{"formula": "unsupported (111) nanosheet comprising 6 cationic layers of m-Hf0.5Zr0.5O2 (P21/c)", "case": "Hf and Zr in alternate planes, bare, doped with 1 Si for Hf per 49 Å² cell, dopants in the outermost cation layer", "xc": "PBEsol on r²SCAN+rVV10 geometries", "remark": "not checked against measurements; includes a lasting rearrangement of the host", "Si solution energy E_sol (α-cristobalite as source, monoclinic HfO2 as by-product) [eV per Si]": 0.279, "ΔE_vac(doped) − ΔE_vac(undoped) with ΔE_vac taken as dopant-side face minus far face [eV]": 0.31}